Compound & Space group & Case & Functional & Enthalpy difference with respect to the Pnnm structure [meV atom⁻¹] \\
\hline
BeSe$_{2}$ & P6$_{3}$/mmc & 2 GPa & PET-MAD-S 1.6 (machine-learned potential) & 65.45 \\